LDA predicts that Hf2Zn2GeO8 [C2/m, monoclinic] (remark: doubtful) has a hole mass (harmonic mean over directions) of 2.165 m_e.
PBEsol predicts that V2MgP2O10 [C2/m, monoclinic] (uniaxially strained by +2% along [010]) has a largest spin moment on one atom of 0.675 μB, an energy relative to the unstrained cell of 3.566 meV/atom and a uniaxial stress, positive in tension of 4.883 GPa.
PBEsol gives PdCa8 [Fm-3m, cubic] (remark: without LO-TO splitting) a highest zone-center phonon of 206 cm-1.
BEEF-vdW predicts that Sr2PdGa3 [Fmmm] has a density of states within about 0.4 eV of the Fermi level of 0.682 states/eV per atom and an energy relative to the P-6m2 structure of 17.87 meV/atom.